Calculated properties

Sn monomer at an A step (square microfacet) on Pd(111) by r2SCAN+rVV10 (remark: the slab's magnetism may be an artefact) => E_step − E_terrace (adatom at the lower step edge) -0.895 eV